First-principles data

formula & symmetry & case & method & remark & result \\
\hline
CuHg2GaTe3S & Cm & - & DFT-r2SCAN & - & enthalpy of formation -0.3 eV per atom \\
MgWS4 & C2/c & - & r2SCAN+rVV10 & doubtful & reciprocal of the direction-averaged inverse hole effective mass 0.438 m0 \\
ScTiCu4SiAl & P4/mmm & - & DFT-PBEsol & without LO-TO splitting & highest phonon wavenumber at q = 0 (without LO–TO splitting) 326 cm⁻¹ \\
Ba2Mg & No. 139 & - & PET-MAD-S 1.6 (machine-learned potential) & - & Hill shear modulus 8.38 GPa; Hill-averaged Young's modulus 20.32 GPa; elastic stiffness c11 22.05 GPa; elastic stiffness c12 6.68 GPa; elastic stiffness c13 8.33 GPa; elastic stiffness c33 16.08 GPa \\
gamma-titanium aluminide & - & - & HISS & - & lowest q = 0 optical phonon frequency ν_opt (minus sign if imaginary) 287.8 cm⁻¹ \\
Nb4Mn & No. 87 & +3% biaxial strain in the (001) plane & HISS & - & near-Fermi-level density of states (DOS, window half-width ≈ 0.2 eV) 0.647 states/eV per atom; ΔE vs. the undeformed cell 24.23 meV per atom; mean biaxial stress (tension positive) 7.989 GPa \\
CuAgMnSiTe4 & No. 82 & - & PET-OMat-S (machine-learned potential) & - & Hill shear modulus 16.98 GPa; Hill-averaged Young's modulus 45.28 GPa; elastic stiffness c11 59.65 GPa; elastic stiffness c12 39.85 GPa; elastic stiffness c13 37.34 GPa; elastic stiffness c33 59.51 GPa \\
ZnHgIn2F10 & No. 2 & - & DFT-PBEsol & - & orientationally averaged electronic relative permittivity ε_r,∞ 2.663; n_∞ (orientational average) 1.632 \\
Rb2MgZnSTe2 & No. 8 & on the lattice of K2MgZnSTe2 & rSCAN & - & calculated bandgap energy 2.7 eV \\
CuSn4 & Ccce & - & DFT (LDA) & - & near-Fermi-level density of states (DOS, window half-width ≈ 0.2 eV) 0.438 states/eV per atom \\
Ag2Al & No. 11 & - & DFT-HSE06 & - & calculated bandgap energy 0.0 eV \\
AgZr4InC2 & No. 187 & - & DFT (LDA) & - & near-Fermi-level density of states (DOS, window half-width ≈ 0.2 eV) 0.611 states/eV per atom \\